With PET-OMAD-S (machine-learned potential), we obtain for rhombohedral Nb2AuC in R3m a ΔH_f of -0.49 eV/atom.